DFT results

Compound  Space group  Functional  net magnetization [μ_B/atom]
Li3Mo4O5N3  Cm  r2SCANh  0.0